Relaxed structures from a DFT study of P on As's site at the perfect screw dislocation in GaAs (F-43m)

They can include metastable forms and reference structures, such as a clean host or a free molecule. Learned potentials proposed many of the starting structures, and made any amorphous part.

The defect in the dipole's cell (As287Ga288P, charge +2), relaxed in r2SCAN:
576
Lattice="21.2493 -19.6576 2.0034 20.655 19.6576 -2.0062 0 0 16.0337" pbc="T T T"
Ga 30.108 10.232 -0.972
As 27.776 9.464 -0.758
Ga 13.835 6.889 -0.676
As 13.841 9.343 -0.747
As 25.468 6.181 -0.567
Ga 16.154 10.175 -0.599
Ga 23.124 10.258 -0.573
As 16.153 12.631 -0.563
Ga 25.43 13.557 -0.597
As 18.509 6.123 -0.507
Ga 20.819 6.962 -0.491
As 20.81 9.419 -0.534
As 23.114 12.718 -0.511
Ga 18.461 13.472 -0.477
Ga 18.537 3.669 -0.359
As 18.439 15.928 -0.326
Ga 20.737 16.782 -0.3
Ga 16.424 0.38 -0.041
Ga 40.728 0.4 0.025
As 20.661 19.232 -0.029
Ga 5.787 0.485 0.11
Ga 30.063 0.511 0.251
As 25.703 -3.652 0.39
Ga 14.118 -2.954 0.388
As 5.686 2.926 0.387
Ga 35.968 3.594 0.43
Ga 28.017 -2.809 0.476
As 33.66 2.711 0.595
Ga 8.001 3.7 0.622
As 11.85 -3.881 0.696
As 8.007 6.167 0.736
As 30.404 -6.94 0.838
Ga 11.81 -6.297 0.777
Ga 31.29 6.953 0.905
As 10.334 9.405 0.983
As 31.291 9.411 0.983
As 9.458 -6.969 1.119
Ga 10.327 6.943 1.064
Ga 32.708 -6.133 1.193
As 28.946 6.241 1.21
Ga 12.663 10.179 1.208
As 32.693 -3.644 1.286
As 12.722 2.786 1.332
Ga 28.962 3.816 1.28
Ga 26.617 10.277 1.289
As 15.014 6.091 1.373
Ga 24.304 6.995 1.446
As 17.322 9.377 1.422
As 24.296 9.453 1.415
As 26.615 12.741 1.36
Ga 14.978 13.449 1.426
Ga 7.039 -2.766 1.525
Ga 15.025 3.633 1.522
As 21.991 6.155 1.521
Ga 17.328 6.92 1.474
Ga 19.635 10.214 1.471
As 19.624 12.671 1.522
Ga 21.933 13.512 1.517
As 4.738 -3.638 1.582
Ga 35.029 -2.923 1.582
As 26.668 2.905 1.574
As 10.708 -0.566 1.663
As 19.711 2.851 1.681
Ga 22.013 3.698 1.667
As 21.898 15.967 1.679
As 34.87 -0.479 1.889
Ga 12.941 0.371 1.921
Ga 26.628 0.437 1.896
As 17.502 -0.45 2.028
As 24.356 -0.393 1.982
Ga 2.281 0.438 2.002
Ga 19.796 0.402 1.976
Ga 37.202 0.372 1.999
As 6.955 -0.33 2.095
As 20.006 -16.807 2.297
Ga 22.307 -15.953 2.309
As 22.199 -3.688 2.293
Ga 17.568 -2.904 2.283
Ga 24.501 -2.836 2.331
As 15.267 -3.75 2.409
As 37.164 2.812 2.389
Ga 4.532 3.733 2.408
As 22.284 -13.497 2.451
Ga 17.62 -12.75 2.497
Ga 24.594 -12.66 2.522
Ga 19.931 -9.447 2.5
As 19.923 -6.987 2.45
Ga 15.278 -6.206 2.547
Ga 22.232 -6.144 2.454
As 15.305 -13.594 2.595
As 17.618 -10.288 2.551
As 24.594 -10.199 2.553
As 26.912 -6.9 2.609
As 29.27 -3.625 2.612
Ga 10.609 -2.913 2.616
Ga 26.906 -9.357 2.684
As 9.172 3.017 2.724
Ga 32.477 3.628 2.733
Ga 12.966 -9.478 2.764
As 12.968 -7.027 2.778
Ga 29.243 -6.094 2.788
As 32.477 6.095 2.835
Ga 30.053 0.59 2.877
Ga 30.113 10.247 3.039
Ga 9.072 0.611 3.068
As 11.519 6.111 3.136
As 33.915 -7.025 3.193
Ga 8.288 -6.1 3.187
As 30.132 2.994 3.24
Ga 11.52 3.643 3.233
Ga 13.837 6.92 3.335
Ga 27.788 7.001 3.27
As 13.828 9.382 3.264
As 27.785 9.46 3.265
As 8.311 -3.628 3.362
Ga 31.57 -2.911 3.362
As 25.471 6.185 3.443
Ga 16.149 10.188 3.409
Ga 23.121 10.25 3.436
As 16.141 12.645 3.444
Ga 25.426 13.548 3.403
As 18.502 6.111 3.5
Ga 20.813 6.954 3.516
As 20.807 9.412 3.473
As 23.112 12.708 3.494
Ga 18.452 13.482 3.533
As 36.219 -3.754 3.566
Ga 3.542 -2.834 3.644
As 16.215 2.811 3.585
Ga 25.494 3.73 3.564
Ga 38.518 -2.907 3.693
As 23.19 2.888 3.687
Ga 18.525 3.655 3.651
As 18.423 15.938 3.685
Ga 20.723 16.789 3.714
As 38.447 -0.454 3.944
As 27.929 -0.333 3.875
As 3.384 -0.393 3.992
As 20.968 -0.421 4.001
Ga 16.26 0.372 3.972
Ga 23.248 0.438 3.971
Ga 40.74 0.4 3.998
As 20.63 19.24 3.995
As 13.933 -0.48 4.072
Ga 5.65 0.441 4.074
Ga 33.902 0.366 4.053
As 23.479 -16.77 4.291
Ga 18.82 -16.001 4.329
As 18.738 -3.724 4.299
Ga 21.038 -2.873 4.271
As 31.671 -0.571 4.316
Ga 18.76 -6.181 4.449
As 25.696 -3.635 4.394
Ga 14.074 -2.926 4.395
As 5.707 2.91 4.397
As 18.799 -13.544 4.481
As 25.761 -13.47 4.532
Ga 21.111 -12.699 4.463
As 21.105 -10.239 4.506
Ga 23.419 -9.399 4.541
As 16.453 -7.021 4.536
As 23.413 -6.938 4.481
Ga 27.999 -2.768 4.451
Ga 35.981 3.631 4.457
Ga 14.144 -12.766 4.644
Ga 16.456 -9.478 4.572
Ga 25.727 -6.097 4.571
As 33.679 2.781 4.64
Ga 28.073 -12.65 4.703
As 14.145 -10.313 4.717
As 28.075 -10.197 4.709
As 11.741 -3.662 4.682
Ga 7.994 3.836 4.682
Ga 11.758 -6.148 4.778
As 7.985 6.259 4.759
Ga 30.401 -9.42 4.938
As 30.412 -6.965 4.853
Ga 31.286 6.935 4.904
As 10.337 9.415 4.994
As 31.288 9.397 4.985
As 9.449 -6.946 5.136
Ga 10.331 6.957 5.072
Ga 32.764 -6.298 5.2
As 28.967 6.153 5.234
As 32.806 -3.885 5.281
Ga 28.968 3.684 5.345
Ga 12.664 10.184 5.253
Ga 26.606 10.285 5.293
As 12.716 2.736 5.37
As 15.008 6.075 5.377
As 17.321 9.373 5.424
As 24.293 9.448 5.424
As 26.6 12.739 5.37
Ga 7.059 -2.809 5.499
Ga 15.022 3.609 5.538
As 21.987 6.155 5.528
Ga 17.324 6.914 5.481
Ga 24.299 6.989 5.455
Ga 19.635 10.213 5.476
As 19.628 12.672 5.525
Ga 14.979 13.444 5.45
Ga 21.939 13.516 5.521
As 4.745 -3.655 5.582
Ga 35.074 -2.958 5.589
As 26.648 2.92 5.586
Ga 9.036 0.558 5.675
As 19.71 2.85 5.685
Ga 22.014 3.7 5.669
As 21.91 15.975 5.678
As 35.14 -0.509 5.934
Ga 26.759 0.48 5.863
As 17.499 -0.459 5.974
As 6.829 -0.388 6.025
As 24.451 -0.378 5.989
Ga 2.27 0.439 6.048
Ga 19.781 0.4 5.95
Ga 37.379 0.374 6.018
Ga 12.845 0.33 6.137
As 20.004 -16.809 6.299
Ga 22.305 -15.96 6.311
As 22.213 -3.678 6.309
Ga 17.558 -2.909 6.276
Ga 24.517 -2.823 6.348
As 15.26 -3.759 6.389
As 37.195 2.809 6.391
Ga 4.528 3.731 6.39
As 22.286 -13.503 6.457
Ga 17.628 -12.735 6.509
Ga 24.596 -12.662 6.531
Ga 19.936 -9.438 6.512
As 19.929 -6.978 6.464
Ga 15.275 -6.215 6.541
Ga 22.24 -6.137 6.465
As 15.316 -13.569 6.616
As 17.624 -10.276 6.565
As 24.589 -10.205 6.56
As 26.901 -6.924 6.611
As 29.226 -3.65 6.591
Ga 12.961 -9.484 6.737
Ga 26.907 -9.383 6.686
As 12.958 -7.028 6.725
As 9.166 2.873 6.656
Ga 29.221 -6.108 6.785
Ga 10.607 -3.014 6.828
Ga 32.438 3.64 6.781
As 31.654 -0.596 6.908
As 32.461 6.104 6.852
Ga 30.108 10.231 7.044
As 10.691 -0.588 7.085
As 11.504 6.103 7.139
Ga 8.268 -6.108 7.208
Ga 31.566 -3.019 7.168
Ga 11.475 3.641 7.208
Ga 27.778 7.014 7.245
As 33.911 -7.022 7.271
As 30.131 2.864 7.337
Ga 13.835 6.889 7.342
As 13.84 9.343 7.271
As 27.777 9.462 7.257
As 8.269 -3.649 7.402
As 25.469 6.18 7.449
Ga 16.154 10.175 7.417
Ga 23.124 10.257 7.443
Ga 25.43 13.556 7.418
As 18.509 6.122 7.509
Ga 20.82 6.961 7.526
As 20.81 9.419 7.482
As 16.153 12.63 7.453
As 23.114 12.717 7.505
Ga 18.461 13.472 7.54
As 36.212 -3.761 7.606
Ga 3.558 -2.826 7.645
As 16.239 2.817 7.601
Ga 25.487 3.724 7.6
Ga 38.51 -2.91 7.718
As 23.18 2.888 7.693
Ga 18.538 3.669 7.657
As 18.439 15.928 7.69
Ga 20.737 16.782 7.717
Ga 33.805 0.325 7.858
Ga 23.233 0.436 7.945
As 38.445 -0.462 8.024
As 3.482 -0.38 8.003
As 20.937 -0.417 7.993
As 27.797 -0.387 7.973
Ga 16.425 0.38 7.975
Ga 40.725 0.4 8.043
As 20.659 19.233 7.989
As 14.184 -0.503 8.059
Ga 5.786 0.484 8.127
As 23.471 -16.767 8.303
Ga 18.835 -15.99 8.339
As 18.723 -3.717 8.304
Ga 21.024 -2.869 8.274
Ga 30.009 0.551 8.328
As 25.705 -3.652 8.409
Ga 14.118 -2.954 8.405
As 5.686 2.925 8.404
Ga 35.98 3.607 8.448
As 18.809 -13.537 8.488
As 25.763 -13.469 8.544
Ga 21.117 -12.696 8.469
As 21.109 -10.239 8.514
As 16.44 -7.013 8.546
As 23.413 -6.943 8.492
Ga 18.751 -6.176 8.457
Ga 28.02 -2.809 8.496
Ga 16.446 -9.472 8.582
Ga 23.421 -9.401 8.551
Ga 25.727 -6.108 8.579
As 33.675 2.731 8.619
Ga 8 3.7 8.639
Ga 14.132 -12.748 8.657
Ga 28.07 -12.628 8.747
As 14.125 -10.285 8.726
As 28.076 -10.178 8.734
As 11.85 -3.881 8.713
Ga 11.81 -6.298 8.793
As 8.007 6.167 8.753
As 30.404 -6.943 8.857
Ga 31.29 6.954 8.922
Ga 30.408 -9.407 8.951
As 10.334 9.404 9.001
As 31.292 9.412 9
As 9.458 -6.97 9.136
Ga 10.327 6.942 9.082
Ga 32.711 -6.143 9.221
As 28.944 6.251 9.231
Ga 12.664 10.177 9.229
As 32.693 -3.657 9.321
As 12.723 2.786 9.348
Ga 28.956 3.83 9.308
Ga 26.618 10.277 9.305
As 15.015 6.09 9.39
As 17.323 9.376 9.438
As 24.297 9.453 9.432
As 26.616 12.74 9.376
Ga 14.981 13.446 9.444
Ga 7.04 -2.767 9.541
Ga 15.026 3.632 9.539
As 21.992 6.155 9.537
Ga 17.329 6.919 9.49
Ga 24.305 6.995 9.462
Ga 19.635 10.213 9.487
As 19.625 12.67 9.539
Ga 21.934 13.512 9.533
As 4.739 -3.639 9.598
Ga 35.028 -2.929 9.601
As 26.667 2.907 9.595
As 10.709 -0.566 9.679
As 19.711 2.851 9.697
Ga 22.014 3.697 9.683
As 21.899 15.967 9.695
As 34.878 -0.485 9.929
Ga 12.942 0.37 9.938
Ga 26.611 0.439 9.921
As 17.503 -0.45 10.044
As 24.344 -0.394 10.002
Ga 2.28 0.439 10.019
Ga 19.796 0.402 9.991
Ga 37.207 0.372 10.027
As 6.955 -0.33 10.111
As 20.006 -16.807 10.313
Ga 22.307 -15.952 10.326
As 22.198 -3.688 10.31
Ga 17.568 -2.904 10.299
Ga 24.5 -2.836 10.348
As 15.267 -3.749 10.426
As 37.168 2.813 10.407
Ga 4.532 3.733 10.425
As 22.284 -13.497 10.468
Ga 17.624 -12.744 10.514
Ga 24.595 -12.659 10.539
Ga 19.932 -9.445 10.517
As 19.923 -6.985 10.467
Ga 22.232 -6.144 10.471
As 15.31 -13.586 10.612
As 17.62 -10.284 10.568
As 24.594 -10.199 10.57
As 26.913 -6.898 10.627
Ga 15.278 -6.206 10.564
As 29.27 -3.62 10.636
Ga 10.609 -2.913 10.633
Ga 26.907 -9.356 10.701
As 9.172 3.016 10.741
Ga 12.966 -9.477 10.781
As 12.968 -7.027 10.794
Ga 29.244 -6.091 10.806
Ga 32.481 3.635 10.756
As 32.479 6.1 10.854
Ga 30.034 0.601 10.95
Ga 9.072 0.611 11.085
Ga 30.113 10.248 11.056
As 33.917 -7.028 11.22
Ga 8.289 -6.1 11.204
Ga 11.52 3.643 11.25
As 11.52 6.11 11.153
As 30.132 3.01 11.267
Ga 27.785 7.008 11.29
As 13.83 9.379 11.282
As 27.784 9.464 11.283
As 8.312 -3.628 11.378
Ga 31.567 -2.909 11.399
Ga 13.838 6.917 11.353
Ga 16.15 10.187 11.426
Ga 25.426 13.547 11.42
As 18.502 6.111 11.517
As 25.469 6.187 11.461
Ga 20.814 6.954 11.532
As 20.807 9.411 11.489
Ga 23.121 10.25 11.452
As 16.144 12.644 11.462
As 23.112 12.708 11.511
Ga 18.454 13.48 11.549
As 36.222 -3.758 11.583
As 16.215 2.811 11.602
Ga 25.492 3.732 11.584
Ga 38.52 -2.907 11.711
Ga 3.543 -2.834 11.66
As 23.188 2.889 11.705
Ga 18.525 3.655 11.667
As 18.425 15.937 11.702
Ga 20.725 16.789 11.731
As 27.91 -0.333 11.901
As 38.449 -0.455 11.969
As 3.385 -0.393 12.008
As 20.963 -0.421 12.019
Ga 16.26 0.371 11.989
Ga 23.241 0.439 11.992
Ga 40.741 0.401 12.019
As 20.634 19.239 12.012
As 13.933 -0.48 12.089
Ga 5.651 0.442 12.09
Ga 33.895 0.367 12.086
As 23.479 -16.769 12.308
Ga 18.823 -16 12.347
As 18.737 -3.724 12.316
Ga 21.037 -2.872 12.288
As 25.693 -3.634 12.412
Ga 14.075 -2.926 12.412
As 31.66 -0.562 12.41
As 5.707 2.911 12.414
As 18.801 -13.542 12.498
As 25.761 -13.469 12.549
Ga 21.112 -12.697 12.48
As 21.106 -10.238 12.523
As 23.413 -6.937 12.498
Ga 18.76 -6.18 12.466
Ga 27.995 -2.767 12.475
Ga 35.985 3.633 12.472
Ga 16.457 -9.476 12.589
Ga 23.42 -9.398 12.559
As 16.453 -7.02 12.553
Ga 25.728 -6.095 12.588
Ga 14.146 -12.763 12.662
Ga 28.073 -12.649 12.72
As 14.146 -10.31 12.735
As 28.076 -10.196 12.726
As 11.741 -3.661 12.699
As 33.683 2.784 12.659
Ga 7.994 3.837 12.699
Ga 11.758 -6.147 12.794
As 7.985 6.259 12.776
As 30.412 -6.964 12.87
Ga 31.285 6.938 12.922
Ga 30.402 -9.419 12.955
As 10.338 9.415 13.01
As 31.288 9.399 13.002
Ga 10.331 6.957 13.089
As 9.449 -6.945 13.153
Ga 32.762 -6.293 13.223
As 32.805 -3.876 13.311
As 28.965 6.159 13.253
Ga 12.664 10.183 13.27
Ga 26.605 10.287 13.312
As 12.716 2.736 13.387
Ga 28.965 3.692 13.366
As 15.009 6.073 13.394
As 17.322 9.373 13.442
As 24.292 9.449 13.442
As 26.599 12.741 13.388
Ga 7.059 -2.809 13.515
As 21.986 6.156 13.545
Ga 17.324 6.913 13.498
Ga 24.297 6.991 13.473
Ga 19.636 10.213 13.493
As 19.629 12.672 13.542
Ga 14.981 13.444 13.467
Ga 21.94 13.516 13.538
As 4.745 -3.655 13.598
Ga 35.078 -2.961 13.603
As 26.647 2.922 13.605
Ga 15.023 3.608 13.555
Ga 9.037 0.558 13.691
As 19.709 2.851 13.702
Ga 22.012 3.701 13.687
As 21.911 15.974 13.695
Ga 26.75 0.481 13.889
As 17.497 -0.459 13.992
As 35.135 -0.515 13.956
As 6.829 -0.387 14.041
As 24.444 -0.377 14.009
Ga 19.778 0.4 13.969
Ga 37.374 0.375 14.041
Ga 2.273 0.439 14.065
Ga 12.845 0.33 14.153
As 20.006 -16.808 14.317
Ga 22.307 -15.959 14.329
As 22.211 -3.678 14.326
Ga 17.558 -2.909 14.293
As 15.259 -3.759 14.407
Ga 24.514 -2.823 14.366
As 37.193 2.809 14.408
Ga 4.528 3.732 14.407
As 22.287 -13.502 14.474
Ga 17.63 -12.734 14.525
Ga 24.598 -12.659 14.548
Ga 19.937 -9.438 14.529
As 19.929 -6.978 14.481
Ga 22.24 -6.137 14.483
As 15.318 -13.568 14.633
As 17.625 -10.276 14.581
As 24.592 -10.202 14.577
As 26.908 -6.916 14.628
Ga 15.275 -6.215 14.559
As 29.238 -3.632 14.606
Ga 26.91 -9.377 14.703
As 12.958 -7.027 14.742
As 9.166 2.873 14.672
Ga 12.961 -9.483 14.755
Ga 29.229 -6.094 14.801
Ga 10.607 -3.013 14.845
Ga 32.437 3.644 14.794
P 31.662 -0.595 14.9
As 32.462 6.106 14.868
As 10.691 -0.587 15.102
Ga 8.267 -6.107 15.225
Ga 31.571 -2.945 15.178
Ga 11.475 3.641 15.225
As 11.504 6.103 15.155
As 33.913 -7.022 15.287
As 30.137 2.848 15.34
Ga 27.777 7.017 15.265
As 8.269 -3.649 15.419
As 36.214 -3.761 15.623
As 16.238 2.817 15.618
Ga 25.485 3.725 15.617
Ga 38.512 -2.912 15.734
Ga 3.559 -2.826 15.662
As 23.178 2.888 15.71
Ga 33.748 0.296 15.848
As 38.449 -0.464 16.039
As 3.484 -0.38 16.02
As 20.936 -0.417 16.012
As 27.817 -0.387 15.98
Ga 23.232 0.437 15.965
As 14.183 -0.503 16.076
As 23.472 -16.766 16.32
As 18.722 -3.718 16.322
Ga 21.023 -2.868 16.291
Ga 18.835 -15.991 16.356
As 18.808 -13.538 16.505
Ga 21.117 -12.697 16.486
As 21.109 -10.24 16.531
As 23.414 -6.943 16.508
Ga 18.75 -6.176 16.474
As 25.763 -13.468 16.561
Ga 16.446 -9.473 16.599
Ga 23.421 -9.401 16.568
As 16.44 -7.013 16.563
Ga 25.728 -6.108 16.595
Ga 14.132 -12.748 16.674
As 14.125 -10.285 16.744
Ga 28.07 -12.627 16.763
As 28.077 -10.176 16.751
Ga 30.409 -9.405 16.966
